| Crystal | Symmetry | Case | Functional | Remark | Result |
|---|---|---|---|---|---|
| tetragonal Sc2Rh5P2 | P4/mmm | neutral P antisite on the Rh site (14-fold site), 36-atom host supercell, chemical potentials taken from the elemental phases | rVV10 | doubtful: it includes the strain energy of another functional's geometry | formation energy -0.09 eV |
| monoclinic Zr2S3Te | C2/m | neutral S vacancy (site 1 of 3), 36-atom host supercell, chemical potentials taken from the elemental phases | DFT (r2SCAN) | doubtful: it includes the strain energy of another functional's geometry | formation energy 3.68 eV |
| trigonal WMo2Se2Te4 | P3m1 | S-for-Te substitution (site 2 of 4), 1 out of 28 | r2SCAN+rVV10 | - | lattice constant a 3.441 Å; lattice constant c 21.49 Å; mean distance from the doped site to its 3 nearest neighbours 2.398 Å; change in volume per atom -0.550 % |
| tetragonal MnFe2Ni3(100) | P4/nmm | 7.0 Å thick film | DFT (LDA) | - | work function 4.54 eV |
| tetragonal Sr4Au3Bi | I4/mmm | Ag-for-Au substitution (site 1 of 2), 1 out of 15 | DFT (r2SCAN) | - | substitution energy 0.94 eV |
| monoclinic Sc2FeC2(010) | C2/m | 9.2 Å thick film | DFT-PBEsol | - | work function 3.79 eV |
| monoclinic In7As2Sb5 | C2/m | neutral Sb vacancy (site 2 of 3), 42-site supercell | hybrid DFT (HSE06) | - | density of states within about 0.4 eV of the Fermi level 0.434 states/eV per atom |
| rhombohedral Sr2TeBr2 | R-3m | neutral interstitial H atom, 35-atom host supercell, chemical potentials taken from the elemental phases | MACE-MPA-0+D3(BJ) (machine-learned potential) | - | formation energy 0.46 eV |
| orthorhombic V3W3Mo2(010) | Immm | 10.9 Å thick film | DFT-PBEsol | - | surface energy 3.24 J/m² |
| Ag2SeO4 | Fddd | (001) surface, 6.3 Å film | DFT-PBEsol | - | electron affinity 5.67 eV |
| monoclinic Hf2RuSi2(010) | C2/m | 4.0 Å thick film | DFT-PBEsol | - | density of states within about 0.2 eV of the Fermi level 0.812 states/eV per atom |
| orthorhombic Mg5Rh6Si | Cmmm | - | DFT (r2SCAN) | - | lattice constant a 4.313 Å; lattice constant b 12.91 Å; lattice constant c 6.120 Å; density 7.476 g/cm³; mean distance to the nearest neighbour 2.577 Å; shortest distance between two atoms 2.515 Å |